Computed values

With DFT-LDA, we obtain for Ag3NbSeTe3 (space group Ima2) (Cm order with 42% unlike pairs) (remark: doubtful) an electron band mass of 1.02 m_e. Calculations on C13H6S12 (space group P-1) with r2SCAN+D4 yield an electron band mass of 2.66 m_e. Calculations on C5H5Cl3Ti (space group P21/m) with rVV10 (remark: doubtful) yield an electron band mass of 3.96 m_e. With DFT (r2SCAN), we obtain for monoclinic CsTaAs2O8 (space group C2/m, monoclinic) (+1% biaxial strain parallel to (010), zero out-of-plane strain) an electron band mass of 1.02 m_e. With r2SCAN+D3(BJ), we obtain for C4Cl2F6Te (space group C2/c) (remark: doubtful) an electron band mass of 3.89 m_e. Calculations on tetragonal carbon dioxide (CO2) (space group P4_2/mnm, tetragonal) (at a pressure of 0.5 GPa) with DFT (r2SCAN) yield an electron band mass of 0.69 m_e. With DFT (PBEsol), we obtain for monoclinic CdMnTe2 (space group Cm, monoclinic) (+1% equibiaxial strain in (001)) an electron band mass of 1.22 m_e. With DFT (r2SCAN), we obtain for Pb3MgSe4 (space group R-3m) (+0.75% uniaxial strain along [1-100]) an electron band mass of 0.25 m_e. Calculations on CsSnPBr6 (space group P312) with DFT (PBEsol) yield an electron band mass of 0.64 m_e. Calculations on trigonal Hf2TiS4Se2 (space group P3m1, trigonal) with AK13 yield an electron band mass of 0.68 m_e. With DFT (r2SCAN), we obtain for Zr2GeSiO8 (space group I-4) (remark: doubtful) an electron band mass of 2.11 m_e. With rVV10, we obtain for calcia (CaO) (-1.2% equibiaxial strain in (110)) (remark: doubtful) an electron band mass of 0.57 m_e. In the lab, unstrained CaO (phase not stated) shows an electron mass of 0.68 m_e (700 to 800 K, polaron, Hall mobility). With r2SCAN+rVV10, we obtain for triclinic C14H10N4O4 (space group P-1, triclinic) (at a pressure of 0.5 GPa) an electron band mass of 3.22 m_e. Calculations on BeSe (space group P63/mmc) (at 8 GPa) with DFT (PBEsol) yield an electron band mass of 0.42 m_e. With DFT-LDA, we obtain for monoclinic ordered WSe0.25Te1.75 (space group Pm, monoclinic) (+2.4% axial strain along [100] at fixed cross-section) an electron band mass of 0.50 m_e. Calculations on AlZn2SbO6 (space group R3) (on the lattice of ScZn2SbO6) with hybrid DFT (HSE06) yield an electron band mass of 0.26 m_e.